Simulation summary

amorphous In-Zn oxide (In:Zn = 2:1), Zn atom (bonded to 4 O; 3.73 Å from the defect) at an O vacancy (charge +2; the missing O was bonded to 2 In and 1 Zn; nearest metals In at 2.1 Å, Zn at 2.4 Å, In at 3.0 Å, Zn at 3.0 Å and In at 3.2 Å) by r²SCAN (remark: such values missed their lab check; a learned potential made the glass; includes a lasting rearrangement of the glass) -> quadrupole coupling C_Q of ⁶⁷Zn 29.0 MHz, field-gradient asymmetry η 0.80
a-InZnO (In:Zn = 1:2), Zn atom (bonded to 4 O; 2.27 Å from the defect) at interstitial H (charge -1; as a hydroxyl; nearest metals Zn at 2.3 Å, Zn at 2.4 Å, In at 2.8 Å, Zn at 3.0 Å and In at 3.0 Å) by r²SCAN (remark: such values missed their lab check; a learned potential made the glass; it may ionize in a larger cell; metals trap two of the electrons, and in HSE06 such forms are almost never as stable as charge +1) -> quadrupole coupling C_Q of ⁶⁷Zn 12.5 MHz, field-gradient asymmetry η 0.02
amorphous In-Zn oxide (In:Zn = 1:3), Zn atom (bonded to 4 O; 3.84 Å from the defect) at an O vacancy with one H 3.7 Å away (charge -1; as H on metal; the missing O was bonded to 4 Zn; the metals nearest to the vacant site are Zn at 1.3 Å, Zn at 1.7 Å, Zn at 1.7 Å, Zn at 2.8 Å and In at 3.3 Å) by HSE06 on r2SCAN geometries (remark: such values missed their lab check; a learned potential made the glass; it may ionize in a larger cell; metals trap two of the electrons, and in HSE06 such forms are almost never as stable as charge +1; includes a lasting rearrangement of the glass) -> quadrupole coupling C_Q of ⁶⁷Zn -25.0 MHz
amorphous Ga-Zn oxide (Ga:Zn = 1:2), Zn atom (bonded to 4 O; 2.42 Å from the defect) at interstitial H (charge +1; as a hydroxyl; nearest metals Ga at 2.4 Å, Zn at 2.4 Å, Zn at 2.5 Å, Zn at 2.9 Å and Zn at 3.0 Å) by HSE06 on r2SCAN geometries (remark: such values missed their lab check; a learned potential made the glass; includes a lasting rearrangement of the glass) -> quadrupole coupling C_Q of ⁶⁷Zn -13.3 MHz
a-GaZnO (Ga:Zn = 1:1), Zn atom (bonded to 4 O at 1.92 to 2.13 Å), defect-free, melt-quenched sample 5 by LAK on r2SCAN geometries (remark: such values missed their lab check; a learned potential made the glass; the sign means little, as η is near 1) -> quadrupole coupling C_Q of ⁶⁷Zn 13.6 MHz
a-InZnO (In:Zn = 1:5), Zn atom (bonded to 4 O; 3.47 Å from the defect) at interstitial H (charge -1; as H on metal; nearest metals Zn at 1.7 Å, Zn at 1.7 Å, Zn at 2.9 Å, Zn at 3.1 Å and Zn at 3.2 Å) by LAK on r2SCAN geometries (remark: such values missed their lab check; a learned potential made the glass; usually not the lowest form at this charge; the sign means little, as η is near 1) -> quadrupole coupling C_Q of ⁶⁷Zn -17.4 MHz
amorphous In-Ga-Zn oxide (In:Ga:Zn = 1:3:6), Zn atom (bonded to 4 O at 1.93 to 1.97 Å), defect-free, quenched sample 7 by LAK on r2SCAN geometries (remark: such values missed their lab check; a learned potential made the glass) -> quadrupole coupling C_Q of ⁶⁷Zn 10.2 MHz
a-GaZnO (Ga:Zn = 2:1), Zn atom (bonded to 4 O; 2.45 Å from the defect) at interstitial H (charge -1; as a hydroxyl; nearest metals Ga at 2.4 Å, Zn at 2.4 Å, Zn at 2.5 Å, Ga at 3.0 Å and Ga at 3.4 Å) by LAK on r2SCAN geometries (remark: such values missed their lab check; a learned potential made the glass; metals trap two of the electrons; includes a lasting rearrangement of the glass) -> quadrupole coupling C_Q of ⁶⁷Zn 23.3 MHz
a-In–Ga–Zn–O with cation ratio In:Ga:Zn = 2:1:3, Zn atom (bonded to 4 O; 3.75 Å from the defect) at an O vacancy (charge 0; the missing O was bonded to 2 In and 2 Zn; nearest metals In at 1.3 Å, Zn at 2.1 Å, In at 2.4 Å, Zn at 3.1 Å and Zn at 3.1 Å) by HSE06 on r2SCAN geometries (remark: such values missed their lab check; a learned potential made the glass) -> quadrupole coupling C_Q of ⁶⁷Zn -26.5 MHz